GaN, Cr_Ga, charge 0, spin 3/2, about C1 symmetry, nucleus: Ga with 4 N at 1.95 to 1.96 Å, 3.2 Å from the atom with the most spin, mean of 2 alike / r²SCAN on HSE06 geometries / ⁶⁹Ga quadrupolar coupling constant CQ: 2.89 MHz / spin density integrated over the atom's Voronoi cell: 0.010 electrons
β-Ga2O3 (C2/m), C_O, charge +1, spin 1/2, on the O site with 3 Ga at a mean 1.87 Å, about Cs symmetry, nucleus: Ga with 5 O at 1.90 to 2.07 Å, 2.99 Å from the atom with the most spin / r²SCAN on HSE06 geometries (remark: this charge is never the stable one) / ⁶⁹Ga quadrupolar coupling constant CQ: 23.4 MHz / spin density integrated over the atom's Voronoi cell: 0.005 electrons
GaInO4Zn (P2/m), Si_Ga-V_Zn, Ga and Zn ordered in rows, charge 0, spin 1/2, about C1 symmetry, nucleus: Ga with 5 O at 1.87 to 2.18 Å, 1.89 Å from the atom with the most spin / HSE06 hybrid DFT (remark: this charge is never the stable one) / ⁶⁹Ga quadrupolar coupling constant CQ: -11.4 MHz / ηQ: 0.26 / spin density integrated over the atom's Voronoi cell: -0.009 electrons / spin-up minus spin-down s occupation in the atom's PAW sphere: -0.006 electrons / p contribution to the site's PAW-sphere spin magnetisation: -0.010 electrons / atomic d spin population ρd (PAW sphere): 0.002 electrons